trigonal Ti<sub>3</sub>CrIn<sub>2</sub>C<sub>2</sub> (space group P3m1, No. 156) by r²SCAN → volume per atom 14.6 Å^3/atom